ReAgKBr6 (P312, no. 149) / r²SCANh / net magnetization 0.33 μB/atom
A15 Cr3Ge, Ni-for-Cr substitution (NiCr), 1 out of 24 / GGA-PBEsol / near-Fermi-level density of states (DOS, window half-width ≈ 0.4 eV) 0.830 states/eV per atom
Pd4Ti3 (R-3, no. 148), neutral Ti monovacancy (VTi), 28-atom simulation cell / HSEsol / near-Fermi-level density of states (DOS, window half-width ≈ 0.4 eV) 0.637 states/eV per atom
ScPt2Zn (I4/mmm), neutral Sc vacancy, 32-atom cell / r2SCAN meta-GGA / near-Fermi-level density of states (DOS, window half-width ≈ 0.4 eV) 0.290 states/eV per atom
(110) NiCo4 surface (I4/m, no. 87), film thickness 7.7 Å / vdW-DF-C09 / work function 3.91 eV
Ge4Si3C (Cm, no. 8) / WC / near-Fermi-level density of states (DOS, window half-width ≈ 0.4 eV) 0.073 states/eV per atom
Co3Ag2Al (C2/m), (100) surface, 8.1 Å film / SOGGA / work function 4.29 eV
ordered Ge1.5SnSi0.5N4 (Pm, no. 6), neutral Si antisite on the Ge site (SiGe) (site 1 of 3), 28-atom simulation cell / HSE06@PBE / computed max. energy gap near EF 2.797 eV / computed energy gap between occupied and unoccupied states 2.797 eV
Ni5Pt6Si (C2/m, no. 12), Ag-for-Ni substitution (AgNi) (site 3 of 3), 1 out of 15 / r2SCAN meta-GGA (remark: doubtful: the run may have ended in a false, metastable or unconverged electronic or spin state) / relative change in volume per atom 1.946 %
(110) AlZnCa4 surface (P4/mmm, no. 123), film thickness 10.4 Å / HSE06 hybrid DFT / work function 2.97 eV
Au3Ni4 (I4/mmm, no. 139) / r2SCAN meta-GGA / near-Fermi-level density of states (DOS, window half-width ≈ 0.2 eV) 0.801 states/eV per atom / spin polarisation near the Fermi level -60.56 % / maximum local spin moment 0.682 μB
W4NbS5Se5, Bi-for-Se substitution (BiSe) (site 1 of 5) in a sheet, 1 out of 10 / r2SCAN meta-GGA / computed max. energy gap near EF 1.457 eV / computed energy gap between occupied and unoccupied states 0.000 eV
SnAg4Au, slab model of the (010) surface, ≈9-Å-thick layer with the outermost Sn substituted by Ga, indices in the ordered crystal's lattice basis / HSE06 hybrid DFT / computed band gap 0.00 eV
Ti3S5Te (P3m1, no. 156), neutral interstitial O atom (O_i), 36-atom simulation cell / r²SCAN+D3(BJ) / near-Fermi-level density of states (DOS, window half-width ≈ 0.4 eV) 0.331 states/eV per atom
ordered Bi2Te0.5Se1.5S (Cm, no. 8) / SCAN+rVV10 / computed band gap 0.45 eV
(010) GdF3 surface (Pnma, no. 62), film thickness 3.5 Å / GGA-PBEsol / mean distance to the closest neighbouring atom 2.225 Å / distance between the top and bottom atomic planes of the slab 2.688 Å / shortest nearest-neighbor distance 2.219 Å
AsP (P2/m, no. 10), 2D sheet, 3 ML / rVV10 / cleavage energy 0.51 J/m²
(110) AlAu2Ti surface (P4/mmm, no. 123), film thickness 8.6 Å / r²SCAN+rVV10 (remark: doubtful: it includes the strain energy of another functional's geometry) / specific surface energy 1.41 J/m²
Si7C3Ge4 (Cm, no. 8), neutral Si monovacancy (VSi) (site 7 of 7), 42-atom simulation cell / TM / near-Fermi-level density of states (DOS, window half-width ≈ 0.4 eV) 0.176 states/eV per atom
In3CuAu12 (P4/mmm, no. 123), Sn-for-In substitution (SnIn) (site 1 of 2), 1 out of 6 / r2SCAN meta-GGA / near-Fermi-level density of states (DOS, window half-width ≈ 0.4 eV) 0.313 states/eV per atom
Cd2MgSTe2 (Cm, no. 8) / GGA-PBEsol (remark: doubtful) / directionally averaged hole effective mass (harmonic mean) 0.259 mₑ
NiPdSi2 (P4mm) / HSE06 hybrid DFT / computed band gap 0.00 eV
(11-20) ordered Hg0.25Zn0.75S0.75Te0.25 surface (P3m1, no. 156), film thickness 10.0 Å / DFT-LDA (remark: doubtful: it includes the strain energy of another functional's geometry) / specific surface energy 0.30 J/m²
Ta3MoZn8 (P3m1), Cu substituting for Zn (site 1 of 4), 1 in 24 / GGA-PBEsol / near-Fermi-level density of states (DOS, window half-width ≈ 0.4 eV) 0.425 states/eV per atom